sX-LDA gives the (110) surface of IrRhAl2 (Fm-3m) (4.2 Å film) an E_vac − EF of 5.0 eV.
r2SCAN predicts that the (110) surface of SmH2 (Fm-3m) (9.6 Å film) has an E_vac − EF of 2.0 eV.
N12 predicts that the (100) surface of Cu5GaAl2 (I4/mmm) (10.5 Å film) has an E_vac − EF of 4.4 eV.
HSE06 predicts that the (110) surface of Sc3RuPt2 (P4/mmm) (9.3 Å film) has an E_vac − EF of 3.9 eV.
r2SCAN predicts that a Zr4FeGa(110) slab (P4/mcc) (9.1 Å thick film) has an E_vac − EF of 3.1 eV.
r2SCAN+SOC predicts that a LaZrTe3(001) slab (C2/m) (9.4 Å thick film) has an E_vac − EF of 4.5 eV.
HSE06 predicts that a CaPt2(10-10) slab (P63/mmc) (9.3 Å thick film) has an E_vac − EF of 3.2 eV.
r2SCAN+SOC gives a Sc2ZrPd(110) slab (P4/mmm) (7.0 Å thick film) an E_vac − EF of 3.4 eV.
PBEsol predicts that a ScPd2In2(0001) slab (P-3m1) (10.9 Å thick film) has an E_vac − EF of 4.0 eV.
r2SCAN gives a NiCuAl2(110) slab (Fm-3m) (6.2 Å thick film) an E_vac − EF of 4.8 eV.
PBEsol predicts that a (100) film of SrCuO2 (≈9 Å thick, Cu → Zn substitution at the outermost Cu sites) has an E_vac − EF of 2.8 eV.
PBEsol gives a Cr2C(11-20) slab (R-3m) (5.5 Å thick film) an E_vac − EF of 4.1 eV.
r2SCAN+D4 gives an Ag2In(010) slab (Pnma) (8.4 Å thick film) an E_vac − EF of 4.2 eV.
vdW-DF3-opt2 predicts that a (001) film of La5P4As (roughly 11 Å in thickness, a {110} face of the cubic parent, outermost lanthanum substituted with scandium) has an E_vac − EF of 4.6 eV.
r2SCAN+rVV10 predicts that a sheet of NbS2 (P-6m2) (1-layer-thick film) has an E_vac − EF of 6.2 eV.
PBEsol predicts that a WRh3(100) slab (I4/mmm) (9.5 Å thick film) has an E_vac − EF of 5.0 eV.
r2SCAN+SOC predicts that a CeAgCd2(110) slab (Fm-3m) (5.0 Å thick film) has an E_vac − EF of 3.6 eV.
AM05 predicts that the (010) surface of SrMgAgAl2 (Imm2) (9.0 Å film) has an E_vac − EF of 2.7 eV.
BEEF-vdW gives the (100) surface of Nb2Ir2In (P4/mbm) (7.7 Å film) an E_vac − EF of 4.4 eV.
rev-vdW-DF2 predicts that the (100) surface of SrRh2Sn2 (I4/mmm) (4.4 Å film) has an E_vac − EF of 4.1 eV.
PBEsol gives a (001) film of Ti2NbGe6 (film thickness ca. 14 Å, {0001} surface in the underlying hexagonal setting) an E_vac − EF of 4.1 eV.
TM predicts that a Ca2MgRh2(100) slab (P4/mbm) (10.4 Å thick film) has an E_vac − EF of 3.0 eV.
r2SCAN predicts that a Ni3AuZn2(110) slab (P4/mmm) (5.9 Å thick film) has an E_vac − EF of 4.9 eV.
HSE06 gives a (100) film of Hf2IrSi2 (film thickness ~8 Å, plane indexed on the ordered lattice, Ni replacing the outermost Ir atoms) an E_vac − EF of 4.0 eV.
mBEEF gives an Ag5Sn(100) slab (C2/m) (9.5 Å thick film) an E_vac − EF of 4.5 eV.
r2SCAN gives a ScRh4(110) slab (I4/m) (4.3 Å thick film) an E_vac − EF of 4.5 eV.
PBEsol gives a (10-10) film of CsMo3Te3 (around 9 Å in thickness) (remark: doubtful) an E_vac − EF of 2.9 eV.
HSE06 gives a La4As2TeS(110) slab (Imma) (15.3 Å thick film) an E_vac − EF of 2.7 eV.
LDA predicts that an Ag4SbSe4(110) slab (C2/m) (14.7 Å thick film) has an E_vac − EF of 5.5 eV.
HISS gives the (11-20) surface of Ag2CuAl2 (R3m) (7.1 Å film) an E_vac − EF of 4.2 eV.
PBEsol predicts that a NiAu(100) slab (P4/nmm) (11.3 Å thick film) has an E_vac − EF of 4.9 eV.
HSE06 gives a ZrSi2-type HfGe2(100) slab (9.5 Å thick film) (remark: doubtful: the cell's symmetry or starting geometry may have kept it from a lower structure) an E_vac − EF of 4.6 eV.